| compound | symmetry | case | functional | remark | DOS within ~0.4 eV of E_F [states/eV per atom] |
|---|---|---|---|---|---|
| tetragonal Si3C | P-4m2 | substitutional Al on the Si site (AlSi) (next to 4 Si), 8.33% Al doping | PBE | - | 0.205 |
| monoclinic PdPt3Si4 | Pm | substitutional As on the Si site (AsSi) (site 1 of 4), 25% As doping | WC | - | 0.326 |
| TiNb2MoN4 | P3m1 | - | RPBE | - | 0.408 |
| orthorhombic Mo2WNbS8 | Pmm2 | neutral Mo vacancy (VMo) (site 1 of 2), supercell of 24 atoms | rev-vdW-DF2 | doubtful: the cell, or its vacuum, may be too small for this result | 0.183 |
| hexagonal Nb4ZrHf3N8 | P-6m2 | - | r2SCAN+D3(BJ) | - | 0.353 |
| monoclinic Al3Cu | C2/m | - | PBE | - | 0.337 |
| cubic AuLi2Ge | F-43m | substitutional Ga on the Au site (GaAu), 1 in every 8 substituted | revTPSS | doubtful: the k-mesh, or the interpolation on it, may be too coarse | 0.215 |
| monoclinic NbHf3S8 | P2/m | neutral Nb-on-Hf antisite (NbHf) (site 1 of 3), supercell of 24 atoms | PBEsol | - | 0.352 |
| hexagonal Mo5W3N8 | P-6m2 | substitutional S on the N site (SN) (site 4 of 4), 4.17% S doping | r2SCAN | - | 0.400 |
| monoclinic PtPdGe | Pm | - | PBE | - | 0.227 |
| Ti5TaAl2C4 | P3m1 | - | r2SCAN | - | 0.309 |
| orthorhombic Mo2TaN3 | Pmm2 | - | rev-vdW-DF2 | - | 0.445 |